Computed values

We ran HSE06 on r2SCAN geometries on HfO2 [P21/c] (baddeleyite structure, axes a < b < c, β = 100°, in hydrostatic tension) (remark: not checked against measurements; the functionals may not fail in the same way) and found that its ideal hydrostatic tensile strength (estimated at r2SCAN's peak strain) is 13.8 GPa.